Co(CO)4* → Co(CO)3* + CO* step on a mixed Co/Si-terminated CoSi(100) slab carrying 2.6 co-adsorbed N(CH3)2 per nm², lateral cell area: 1.17 nm² by rev-vdW-DF2 (remark: the barrier may be too high, as the path starts above the reactants' lowest state; the saddle is mainly another motion than the bond's breaking) → Co–C distance in the transition state, breaking bond 1.82 Å, magnitude of the TS imaginary frequency with the slab atoms held fixed 91 cm-1, Bader charge on the adsorbate in the transition state (net) -0.86 e, zero-point energy contribution to the forward activation barrier -0.03 eV